Computed values

formula	case	method	remark	thermodynamic transition level ε(+1/0) relative to the valence band maximum of amorphous Al2O3 [eV]
an O vacancy with added F near the interface of amorphous Al2O3 on amorphous SiO2	1.7 Å into the amorphous SiO2 from interface 1	TASK	one site in one model; a metastable level in HSE06; the same calculation in HSE06 missed its lab check	5.44